1. HgCd<sub>3</sub>S<sub>4</sub> (space group P1), substitutional Br impurity at the S site (Br<sub>S</sub>) (site 8 of 8), 1 in 16: r2SCAN meta-GGA lattice constant a 4.215 Å, lattice constant b 8.033 Å, lattice constant c 13.06 Å, mean distance from the doped site to its 4 nearest neighbours 2.899 Å, change in volume per atom 2.706 %
2. GaTiF<sub>6</sub> (space group R-3): r2SCAN meta-GGA lattice constant a 5.065 Å, lattice constant c 13.45 Å
3. CdSb<sub>2</sub>O<sub>6</sub> (space group P-31m), substitutional As impurity at the Sb site (As<sub>Sb</sub>), 1 in 6: r2SCAN meta-GGA lattice constant a 5.196 Å, lattice constant c 4.849 Å, mean distance from the doped site to its 6 nearest neighbours 1.854 Å, change in volume per atom -2.265 %
4. Pt1 Se4 V1, isolated sheet: r2SCAN meta-GGA lattice constant a 3.603 Å, lattice constant b 5.927 Å, height between the outermost atoms 3.300 Å
5. Pd<sub>2</sub>BaGeAs (space group I4/mmm): r2SCAN meta-GGA lattice constant a 4.448 Å, lattice constant c 21.30 Å
6. WZr<sub>3</sub>N<sub>6</sub> (space group Cmc2<sub>1</sub>), substitutional Mo impurity at the W site (Mo<sub>W</sub>), 1 in 4: r2SCAN meta-GGA lattice constant a 8.589 Å, lattice constant b 10.93 Å, lattice constant c 5.318 Å, mean distance from the doped site to its 4 nearest neighbours 1.853 Å, change in volume per atom -0.121 %
7. ε-W<sub>2</sub>C, substitutional Na impurity at the W site (Na<sub>W</sub>), 1 in 18: r2SCAN meta-GGA lattice constant a 5.222 Å, lattice constant c 4.784 Å, mean distance from the doped site to its 3 nearest neighbours 2.225 Å, change in volume per atom 0.796 %
8. Sn<sub>3</sub>Ge<sub>2</sub> (space group Cm), substitutional As impurity at the Ge site (As<sub>Ge</sub>) (next to 3 Ge and 1 Sn), 1 in 12: r2SCAN meta-GGA lattice constant a 14.56 Å, lattice constant b 4.446 Å, lattice constant c 10.71 Å, mean distance from the doped site to its 4 nearest neighbours 2.617 Å, change in volume per atom 0.585 %